At the DFT (r2SCAN) level, Ti5Ru (space group P6_3/mmc) shows a density of states within about 0.4 eV of the Fermi level of 1.323 states/eV per atom.